| crystal | symmetry | method | result |
|---|---|---|---|
| MnSnSb | No. 69 | r2SCAN with spin–orbit coupling | orbital moment of Mn for c-axis magnetisation 0.042 Bohr magnetons; μ_orb of Mn (spins ∥ b) 0.029 Bohr magnetons |
| Ba3Ir4Sn4 | No. 217 | DFT-r2SCAN | electric field gradient Vzz at Ir -2.00 ×10²¹ V/m²; iridium electric field gradient (EFG) asymmetry parameter 0.00 |